Calculations on Ta₄NbMo₇ in I4/mmm with BEEF-vdW (remark: doubtful) yield an energy of mixing from TaMo2 and TaNb2 in the P4/mmm structure of -33.37 meV/atom.